DFT results

Crystal & Space group & System & Theory & Remark & Result & expt. \\
\hline
Rh3Pt & Pm-3m & - & AM05 & - & density of states within about 0.4 eV of the Fermi level 1.490 states/eV per atom & - \\
rock-salt ScN & Fm-3m & (001) surface, 11.2 Å film & vdW-DF2 & doubtful: it includes the strain energy of another functional's geometry & surface energy 1.14 J/m² & - \\
beta-tin Si (110) & I4₁/amd & film thickness 10.2 Å & GGA-PBE & - & surface energy 1.14 J/m² & Si (Fd-3m): surface energy 1.81 J/m² (single crystal, (110) face, double cantilever beam) \\
alpha-Ga₂O₃ (0001) & - & film thickness 9.1 Å & GGA-PBE & - & surface energy 0.89 J/m² & - \\
TiO₂(B) & C2/m & (100) surface, film thickness 11.7 Å & LAK & - & theoretical band gap 3.33 eV & TiO2 (TiO2 (B), C2/m): band gap 3.0 eV (n-type) \\
Cl1 Cu3 S3 Te1 & R3m & substitutional oxygen impurity at the chlorine site (O_Cl), +0.8% biaxial strain in the (0001) plane, 1/4 doping & r2SCAN+rVV10 & - & theoretical widest gap near the Fermi level 0.620 eV; theoretical gap between filled and empty levels 0.000 eV & - \\
Ag5Pb2O6 & P-31m & neutral O vacancy, 26-atom cell, from the pure elements & SevenNet-0 (machine-learned potential) & - & formation energy 1.62 eV & - \\
Mo1 S1 Se1 & P6̄m2 & substitutional arsenic impurity at the selenium site (As_Se), +2% biaxial strain in the (0001) plane, 1/8 doping & rev-vdW-DF2 & - & substitution energy 1.53 eV & - \\